Computed values

With DFT (r2SCAN), we obtain for tetragonal Ba3Ga2O6 [I4/mmm] a ΔHf of -2.54 eV atom⁻¹.
Calculations on cubic TiTa3C4 [Pm-3m] with DFT (r2SCAN) yield a V/N of 10.9 Å^3/atom.
With DFT (r2SCAN), we obtain for cubic Nb3Zn2N [P4_132] a Wulff shape elongation of 1, a flatness of the Wulff polyhedron of 1, a weighted surface energy of the Wulff shape of 2.47 J/m2, a nanoparticle formation energy (size 5 nm) of -0.406 eV atom⁻¹ and a Wulff shape sphericity Ψ of 0.98.
Calculations on the (100) surface of Sm5Ir3 [P4/ncc] with DFT (r2SCAN) yield an electron work function of 3.08 eV.